{"compound": "Pd4CuGaAs", "space_group": "P4/mmm", "system": "neutral Ga vacancy, 28-atom cell", "method": "r²SCAN", "mean outward NN displacement Δr around the defect [Å]": -0.023, "maximum host-atom displacement [Å]": 0.056}
{"compound": "Mg2ZnN2", "space_group": "I4/mmm", "system": "(110) surface, 8.8 Å film", "method": "r²SCAN", "IP [eV]": 4.47}
{"compound": "Ni₈Ru", "space_group": "I4/mmm", "system": "(101)-oriented surface, d_slab = 12.7 Å", "method": "r²SCAN", "γ_surf [J/m²]": 2.55}
{"compound": "MgLaZnIn2", "space_group": "I-4m2", "system": "(100) surface, 9.0 Å film", "method": "GGA-PBEsol", "WF [eV]": 3.24}
{"compound": "inverse Heusler CoFe₂Si", "method": "HSE03", "remark": "doubtful: the cells may be in different spin or electronic states, so their differences needn't come from the stated change", "mean density of states in a window of roughly ±0.4 eV centred on EF [states/eV per atom]": 0.562, "DOS spin polarization near EF [%]": -48.93}
{"compound": "PtPd₂NiY₄As₄", "space_group": "Pm", "method": "GGA-PBEsol", "mean density of states in a window of roughly ±0.4 eV centred on EF [states/eV per atom]": 0.354, "mixing energy relative to Y₂NiPdAs₂ and Y₂PdPtAs₂ in the Pmc21 structure [meV/atom]": 5.696}
{"compound": "Al₄GaN₅", "space_group": "I4/m", "method": "GGA-PBEsol", "elastic stiffness constant C33 [GPa]": 429.9, "elastic stiffness constant C44 [GPa]": 287.7, "polycrystalline Poisson's ratio ν (Hill average)": 0.182, "vL (polycrystal) [km/s]": 10.51, "isotropic aggregate VS [km/s]": 6.551, "θD^el [K]": 1053}
{"compound": "GaIn₂ScN₄", "space_group": "R3m", "system": "P_N (next to 3 Ga and 3 In), 6.25% P-doped", "method": "TASK", "calculated largest energy gap near the Fermi level [eV]": 1.176, "calculated highest occupied to lowest unoccupied eigenvalue gap [eV]": 1.176}
{"compound": "CdGaNO", "space_group": "Pca21", "system": "In substituting for Ga, 1 in 8", "method": "GGA-PBEsol", "substitutional energy [eV]": 1.39}
{"compound": "Al2BP3", "space_group": "Cm", "system": "neutral Al-on-P antisite (site 2 of 6), 72-atom cell", "method": "mTASK", "calculated largest energy gap near the Fermi level [eV]": 0.888, "calculated highest occupied to lowest unoccupied eigenvalue gap [eV]": 0.888}
{"compound": "NpLi₃NaO₅", "space_group": "Cm", "method": "MACE-MPA-0 (machine-learned potential)", "volume [Å³ per atom]": 11.3}
{"compound": "Al₇AgLa₂", "space_group": "P4mm", "system": "Pb_Al (site 4 of 5), 1 in every 28 substituted", "method": "r2SCAN+SOC", "remark": "doubtful: it includes the strain energy of another functional's geometry", "substitutional energy [eV]": 1.01}
{"compound": "MgGaAlS3Se", "space_group": "P1", "method": "r²SCAN", "unit-cell edge length a [Å]": 5.542, "unit-cell edge length b [Å]": 5.614, "c-axis lattice parameter [Å]": 6.437, "crystal density [g/cm3]": 3.065, "average distance from each atom to its closest neighbor [Å]": 2.308, "mean interatomic distance between magnesium and its 4 nearest neighbouring atoms [Å]": 2.488}
{"compound": "RuTi₂B₂", "space_group": "P4/mbm", "system": "V_Ti[0], calculated in a cell of 30 atoms", "method": "r²SCAN", "mean outward NN displacement Δr around the defect [Å]": -0.013, "maximum host-atom displacement [Å]": 0.043}
{"compound": "Hf4Ta3NbN4", "space_group": "I4mm", "method": "MACE-MPA-0 (machine-learned potential)", "volume [Å³ per atom]": 13.9}
{"compound": "Ga₂Cu₄LaCa₂", "space_group": "C2/m", "system": "V_Ca[0], calculated in a cell of 27 atoms", "method": "GGA-PBEsol", "mean density of states in a window of roughly ±0.4 eV centred on EF [states/eV per atom]": 0.589}
{"compound": "LaIr2GaGe", "space_group": "P4/nmm", "system": "(100) surface, 6.3 Å film", "method": "GGA-PBEsol", "mean density of states in a window of roughly ±0.2 eV centred on EF [states/eV per atom]": 0.566}
{"compound": "AlLa₂Si", "space_group": "P2₁/m", "system": "(010)-oriented surface, d_slab = 12.2 Å", "method": "r²SCAN", "calculated band gap Eg [eV]": 0.00}
{"compound": "Ni₂CoIr₃La₁₈", "space_group": "P1̄", "method": "GGA-PBEsol", "mean density of states in a window of roughly ±0.4 eV centred on EF [states/eV per atom]": 1.258, "mixing energy relative to La₆IrCo and La₆IrNi in the R3̄ structure [meV/atom]": -0.064}
{"compound": "SnCdK₂", "space_group": "Cmcm", "system": "Ge_Sn, 1 in every 8 substituted", "method": "r²SCAN", "unit-cell edge length a [Å]": 10.85, "unit-cell edge length b [Å]": 8.580, "c-axis lattice parameter [Å]": 6.424, "mean dopant–neighbour distance over the 2 closest atoms [Å]": 2.616, "relative variation of the volume per atom [%]": -1.365}
{"compound": "Zr₆CO₂", "system": "film with its surfaces parallel to the (101̄0) planes, roughly 15 angstroms thick, using the ordered phase's crystallographic axes, outermost oxygen atoms replaced by selenium", "method": "HSEsol", "calculated band gap Eg [eV]": 0.00}
{"compound": "Al₂Cu₅Ni", "space_group": "P4/mmm", "method": "HSE", "mean density of states in a window of roughly ±0.4 eV centred on EF [states/eV per atom]": 0.272}
{"compound": "MoTaN", "space_group": "R3m", "system": "(112̄0)-oriented surface, d_slab = 4.4 Å", "method": "r²SCAN", "mean density of states in a window of roughly ±0.2 eV centred on EF [states/eV per atom]": 0.456}
{"compound": "CuC₄N₂H₄Cl₂", "space_group": "C2/m", "system": "nanosheet, number of layers: 1", "method": "r2SCAN+D3(BJ)-ATM", "IP [eV]": 5.87}
{"compound": "Ca2Hf3O8", "space_group": "C2/m", "system": "(110) surface, 5.5 Å film", "method": "HSE", "CBM depth below vacuum [eV]": 2.01}
{"compound": "Ti2C", "space_group": "I41/amd", "method": "rMS-RPBEl", "mean density of states in a window of roughly ±0.4 eV centred on EF [states/eV per atom]": 0.487}
{"compound": "Ni₆Ca₂GeC", "space_group": "R3̄m", "system": "Ag_Ni, 1 in every 24 substituted", "method": "r²SCAN", "substitutional energy [eV]": 1.10}
{"compound": "FeZr₃", "space_group": "Cmcm", "system": "(100)-oriented surface, d_slab = 4.9 Å", "method": "HSEsol", "calculated band gap Eg [eV]": 0.00}
{"compound": "Pb2SnSTe2", "space_group": "P-3m1", "system": "(11-20) surface, 6.6 Å film", "method": "r²SCAN", "average distance from each atom to its closest neighbor [Å]": 2.969, "height difference between the highest and lowest nuclei in the film [Å]": 4.455, "smallest interatomic separation [Å]": 2.764}
{"compound": "Ga₄GeSb₂Te", "space_group": "I4̄2m", "system": "(100)-oriented surface, d_slab = 6.0 Å", "method": "LDA", "remark": "doubtful: it includes the strain energy of another functional's geometry", "γ_surf [J/m²]": 0.69}
{"compound": "SnCuSbSe₃", "space_group": "P2₁/m", "system": "(001)-oriented surface, d_slab = 8.7 Å", "method": "HSE", "IP [eV]": 4.85}
{"compound": "Zr3CuN", "space_group": "Cmcm", "method": "TM", "mean density of states in a window of roughly ±0.4 eV centred on EF [states/eV per atom]": 0.669}